Computed values

* orthorhombic ErAcO3 [Pnma, #62]: r2SCAN meta-GGA conduction-band effective mass 0.36 m_0
* monoclinic Ti3SnO7 [P21/m, #11]: r2SCAN meta-GGA principal component of the electric field gradient at the tin site -21.7 ×10²¹ V/m², asymmetry parameter η of the Sn EFG tensor 0.31
* monoclinic CaMg9Al3 [C2/m, #12]: r2SCAN meta-GGA calculated energy gap 0.0 eV
* trigonal BaRhPuO6 [P-31c, #163]: HSE06 hybrid DFT calculated smallest valence-to-conduction band separation at the same k-point 1.86 eV
* rhombohedral RbMnBrCl2 [R-3m, #166]: r2SCAN+U+rVV10 distance between the nearest manganese and chlorine atoms 2.53 Å, distance between the nearest manganese and bromine atoms 2.62 Å, distance between the nearest rubidium and bromine atoms 3.63 Å, distance between the nearest rubidium and chlorine atoms 3.63 Å
* orthorhombic LuInO3 [Pnma, #62]: r2SCAN meta-GGA r²SCAN bandgap excluding SOC 3.23 eV
* tetragonal TiZn2Ga [P4/mmm, #123]: r2SCAN meta-GGA Ti 3d electron count per atom (filled states) 3.3, occupied Ti 3d band centre relative to EF -1.52 eV, Zn 3d electron count per atom (filled states) 9.9, occupied Zn 3d band centre relative to EF -7.49 eV, Ga 4s electron count per atom (filled states) 1.4, occupied Ga 4s band centre relative to EF -6.79 eV
* cubic K4Pu3ZrO12 [Im-3m, #229]: r2SCAN meta-GGA magnetic moment per atom 0.0 Bohr magnetons per atom
* tetragonal ScTi2GaN [P4/mmm, #123]: r2SCAN meta-GGA enthalpy of formation -1.1 eV per atom
* orthorhombic MoIrPt2 [Pmm2, #25]: r2SCAN meta-GGA unscreened Drude plasma frequency ħω_p 6.47 eV, unscreened plasma energy (minimum over polarisation directions) 4.87 eV, Q_LSP (−ε′/ε″) at 633 nm 0.07, solar absorptance of an opaque sample 30 %, T_lum (film thickness 10 nm) 8 %, width of the photon-energy range with hyperbolic dispersion 0.00 eV
* monoclinic LiTa2H6 [C2/m, #12]: r2SCAN meta-GGA unsigned quadrupole coupling constant (QCC) of Ta 209 MHz, highest-frequency Ta NQR line 44.1 MHz
* Li3MnRuO6 [C2]: HSE06 hybrid DFT calculated smallest valence-to-conduction band separation at the same k-point 3.06 eV
* tetragonal Cs4WF10 [I4, #79]: r2SCAN meta-GGA calculated SOC-corrected minimum direct gap 2.48 eV
* monoclinic RbTl2ReF8 [P2/m, #10]: r2SCAN shifted to the HSE06 gap static index of refraction (electronic only) 1.65, high-frequency dielectric constant ε∞ 2.73, RI at 589 nm 1.72, static electronic birefringence 0.105, Δn(589 nm) 0.213, E_onset (direct absorption, α = 1/μm) 2.41 eV
* CeB2O4F [Pbca]: r2SCAN+U mean atoms-in-molecules (AIM) basin volume for Ce 16.9 Å^3, mean atoms-in-molecules (AIM) basin volume for B 1.6 Å^3, mean atoms-in-molecules (AIM) basin volume for O 15.1 Å^3, mean atoms-in-molecules (AIM) basin volume for F 13.7 Å^3
* RbSrBrCl2 [P4/mbm]: HSE06 hybrid DFT calculated energy gap 6.0 eV